Calculations on Hf1 N1 Si1 Zr1 (R3m, rhombohedral) with PET-MAD-S 1.6 (machine-learned potential) yield a ΔEf of -1.18 eV per atom.

Calculations on S7 Se1 Sn3 W1 (P3m1, trigonal) with r²SCAN yield an electronic DOS in a window of about ±0.4 eV centered on the Fermi energy of 0.170 states/eV per atom.